First-principles data

compound & symmetry & functional & density of states within about 0.2 eV of the Fermi energy [states/eV per atom] \\
\hline
Pt2Cu3 & C2/m & HSE06 hybrid DFT & 0.323 \\
Zn₅Ni₄Ir & P4/mmm, #123 & LAK & 0.409 \\